First-principles data

compound; space group; method; result
K3CeY3Se8; #166; r²SCAN+rVV10; "nearest neighbours (Ce–Se) 2.86 Å; nearest neighbours (Y–Se) 2.87 Å; nearest neighbours (K–Se) 3.28 Å"
La4Mg; #87; r²SCAN; "nearest neighbours (La–La) 3.51 Å; nearest neighbours (La–Mg) 3.56 Å"
CsLi2AcBi2; #164; r²SCAN+rVV10; "nearest neighbours (Li–Bi) 2.85 Å; nearest neighbours (Ac–Bi) 3.49 Å; nearest neighbours (Cs–Li) 3.94 Å"
Ti12CoIn3; #123; r²SCAN; "nearest neighbours (Ti–Co) 2.70 Å; nearest neighbours (Ti–Ti) 2.70 Å; nearest neighbours (Ti–In) 2.94 Å"
BaPb4Cl10; #166; r²SCAN+rVV10; "nearest neighbours (Pb–Cl) 2.97 Å; nearest neighbours (Ba–Cl) 3.10 Å"
ZrPd6Sn; #123; r²SCAN; "nearest neighbours (Pd–Pd) 2.81 Å; nearest neighbours (Zr–Pd) 2.81 Å; nearest neighbours (Pd–Sn) 2.83 Å"
PbMnPuO6; #163; r²SCAN; "nearest neighbours (Mn–O) 1.90 Å; nearest neighbours (Pu–O) 2.06 Å; nearest neighbours (Pb–O) 2.53 Å"
LaNi2GeN; Cmcm; r²SCAN; "nearest neighbours (Ni–N) 1.93 Å; nearest neighbours (Ni–Ge) 2.41 Å; nearest neighbours (La–N) 2.58 Å"
Na2Cu2PaSe4; #12; r²SCAN; "nearest neighbours (Cu–Se) 2.46 Å; nearest neighbours (Pa–Se) 2.86 Å; nearest neighbours (Na–Se) 3.00 Å"
orthorhombic Tl-2201; #64; r²SCAN+U; "nearest neighbours (Cu–O) 1.94 Å; nearest neighbours (Tl–O) 1.99 Å; nearest neighbours (Ba–O) 2.71 Å"
LiBaPuO3; #11; r²SCAN; "nearest neighbours (Li–O) 1.88 Å; nearest neighbours (Pu–O) 2.31 Å; nearest neighbours (Ba–O) 2.74 Å"
Pt2Cu2ZnGa2; #12; r²SCAN; "nearest neighbours (Cu–Cu) 2.55 Å; nearest neighbours (Pt–Ga) 2.56 Å; nearest neighbours (Pt–Zn) 2.64 Å"